Calculated properties

Calculations on one H2O molecule in organosilicate glass (SiCOH) with two methyl groups to three Si (modelled as Si27C18O45H54) with r²SCAN+rVV10 (remark: not checked against measurements; the glass is a bond-switching model) yield an energy of solution at the energetically preferred site (w.r.t. the free gas, negative means bound, median of 5 model cells) of -0.52 eV and a median of the minimum-energy-site solution energies of 5 cells (ZPVE included, free gas as reference, negative means bound) of -0.42 eV.
Calculations on one H2 molecule in amorphous SiO2 of ordinary density, built by bond switching with r²SCAN+rVV10 (remark: the glass is a bond-switching model) yield an energy of solution at the energetically preferred site (w.r.t. the free gas, negative means bound, median of 5 model cells) of -0.13 eV and a median of the minimum-energy-site solution energies of 5 cells (ZPVE included, free gas as reference, negative means bound) of -0.07 eV.
Calculations on one Kr atom in organosilicate glass (SiCOH) with 25% of its bridges as Si-CH2-Si (Si32C16O48H32 model) with rev-vdW-DF2 on r²SCAN+rVV10 geometries (remark: not checked against measurements; the glass is a bond-switching model) yield an energy of solution at the energetically preferred site (w.r.t. the free gas, negative means bound, median of 5 model cells) of -0.29 eV.
With r²SCAN+rVV10, we obtain for one H2O molecule in a-SiCN:H with 21 at.% H (modeled as Si46N32C26H28) (remark: not checked against measurements; the glass is a bond-switching model; for the intact gas, which may also react with the glass) an energy of solution at the energetically preferred site (w.r.t. the free gas, negative means bound, median of 5 model cells) of -0.76 eV and a median of the minimum-energy-site solution energies of 5 cells (ZPVE included, free gas as reference, negative means bound) of -0.68 eV.
Calculations on one triplet O2 molecule in Si40O40N18C10H14 model of amorphous SiOCN with 11 at.% hydrogen with r²SCAN+rVV10 (remark: not checked against measurements; the glass is a bond-switching model; the search can miss sites where the gas takes an electron or reacts) yield an energy of solution at the energetically preferred site (w.r.t. the free gas, negative means bound, median of 5 model cells) of -0.31 eV and a median of the minimum-energy-site solution energies of 5 cells (ZPVE included, free gas as reference, negative means bound) of -0.29 eV.